First-principles data

NiPd3O4 [Fmmm] by DFT (r2SCAN) (remark: doubtful: two programs disagree under PBEsol) → formation energy -0.73 eV per atom
CoNiHg2 [P4/mmm] by DFT (r2SCAN) → magnetic moment 0.43 μB per atom
In [I4/mmm] by DFT (r2SCAN) → density 7.170 g/cm³, mean distance to the nearest neighbour 3.263 Å, lattice constant a 3.876 Å, lattice constant c 3.540 Å, mean distance from the In site to its 10 nearest neighbours 3.318 Å; vs experiment: density 7.286 g/cm³ (tetragonal, calculated from X-ray cell), a = 4.598 Å (tetragonal, 298 K, face-centred cell)
AuP [Imma] by OFR2 (remark: doubtful: so small a gap may close between the k-points) → theoretical band gap 0.05 eV
MgZn2Te3 [P3m1] by DFT (r2SCAN) → lowest optical phonon at the zone centre (negative if imaginary) 37.25 cm⁻¹
BaHBr2 [P2/m] by DFT (LDA) → mean electronic relative permittivity 3.434, long-wavelength refractive index (mean over directions) 1.853
LaCu2SiAs [I4mm] by r2SCAN+SOC → density of states within about 0.2 eV of the Fermi level 0.260 states/eV per atom
ordered GeS0.25Se0.5Te0.25 [P4mm] by DFT (r2SCAN) → theoretical smallest direct gap 0.526 eV
YbLuCo4 [I-4m2] by optB88-vdW (remark: doubtful: it includes the strain energy of another functional's geometry) → energy of mixing from YbCo2 and LuCo2 in the Fd-3m structure -23.67 meV/atom
Ge3H12GaN [R3m] by DD-r2SCANH → theoretical band gap 7.18 eV
K2CuBi [Cmcm] by DFT-PBEsol (remark: without LO-TO splitting) → highest zone-center phonon 220 cm⁻¹
BaCu [Cmcm], on the lattice of BaZn by hybrid DFT (HSE06) → theoretical band gap 0.00 eV
LaPtZn [P-6m2] by DFT-PBEsol → lowest optical phonon at the zone centre (negative if imaginary) 73.37 cm⁻¹, resistivity from phonons at 300 K (in the basal plane) 29.30 μΩ cm, resistivity from phonons at 300 K (along c) 41.50 μΩ cm, electron-phonon coupling constant λ 0.608, electrons' mean free path at 300 K 4.494 nm
HfSn2S6 [P-31m], on the lattice of HfTi2S6 by r2SCAN+D3(BJ) (remark: without LO-TO splitting) → highest zone-center phonon 371 cm⁻¹
MgLaNi2P2 [P-3m1], -0.5% biaxial strain in the (11-20) plane by hybrid DFT (HSE06) → density of states within about 0.2 eV of the Fermi level 0.324 states/eV per atom, energy relative to the unstrained cell 0.598 meV/atom, mean in-plane stress, positive in tension -1.232 GPa
ordered SrSn2Sb1.5As0.5 [Cm] by DFT (r2SCAN) → lowest optical phonon at the zone centre (negative if imaginary) 45.56 cm⁻¹